Computed values

Calculations on CaNaSbF$_{6}$ (space group #143) with r2SCAN yield a V/N of 12.8 Å³/atom.

With DD-r²SCANH, we obtain for grossite CA2 a bandgap difference (lowest direct − fundamental, DD-r2SCANH) of 0.00 eV.

With optB86b-vdW, we obtain for indium titanate (In$_{2}$TiO$_{5}$) (space group #44) a total magnetic moment per atom of 0.00 Bohr magnetons per atom.

Calculations on SrAl4 (space group I4/mmm) with PBEsol yield an intrinsic (phonon-limited) resistivity along the easy transport direction at 300 K of 16.31 μΩ·cm, a resistivity anisotropy ρ$_{max}$/ρ$_{min}$ of 3.11, a resistivity of a square wire of width 8 nm at 300 K of 34.4 μΩ·cm and a density × phonon-limited electrical resistivity at 300 K of 61.5 μΩ cm g/cm³.

Calculations on AlAcI (space group #164) with r²SCAN, for the best-conducting or the mean polarisation yield a lowest plasmon energy (best-conducting or mean polarization) of 11.28 eV.

With r2SCAN, we obtain for BaCa2Au5 (space group Cmmm) a total magnetic moment per atom of 0.00 Bohr magnetons per atom.

Calculations on PtSiS (space group #198) (temperature: 300) with r2SCAN yield a max. principal κ$_{L}$ (300 K, BTE, r2SCAN) of 42.45 W/m-K, an average LTC at 300 K excluding isotope scattering, from r2SCAN Boltzmann transport calculations of 43.60 W/m-K, a 4ph scattering rate Γ$_{4ph}$ normalised by the total rate for heat-carrying modes at 300 K (BTE with r2SCAN force constants) of 4 % and a Λ at κ$_{cum}$/κ$_{L}$ = 0.5 (r2SCAN phonon BTE, 300 K) of 262.3 nm.

With at 0 K, r²SCAN+D4, we obtain for ScBi$_{2}$LuO$_{6}$ (space group #146) a largest component of the clamped Pockels tensor of 17.55 pm/V, a maximum n³r (clamped) of 213.6 pm/V and a maximum clamped electro-optic figure of merit n³r/ε (ε along the field) of 6.71 pm/V.